First-principles data

zircon ThGeO4 by r2SCAN -> lattice constant a 7.259 angstrom, c-axis lattice parameter 6.555 angstrom, crystallographic density D_x 7.090 g/cm^3, mean distance to the closest neighbouring atom 1.857 angstrom, shortest interatomic distance 1.757 angstrom; vs measured: a = 7.234 Å (zircon (β), thermally prepared), density = 7.08 g/cm³ (zircon (β), directly measured density)
tetragonal Zr2Si (#140), Ge-on-Si substitution, 1 in 8 by PBEsol -> lattice constant a 6.553 angstrom, c-axis lattice parameter 5.279 angstrom, avg. dopant–NN distance (10 neighbors) 2.785 angstrom, relative change in mean atomic volume 0.390 %
cubic Cd2PbO4 (#227) by LDA -> lattice constant a 9.265 angstrom, crystallographic density D_x 8.285 g/cm^3, mean distance to the closest neighbouring atom 2.140 angstrom, average nearest-neighbor distance around Cd (CN = 6) 2.269 angstrom
delta-Al3Ni2 (#164), Zn-on-Al substitution (11-fold site), 1 in 18 by PBE -> lattice constant a 4.033 angstrom, c-axis lattice parameter 4.928 angstrom, avg. dopant–NN distance (11 neighbors) 2.683 angstrom, relative change in mean atomic volume 0.040 %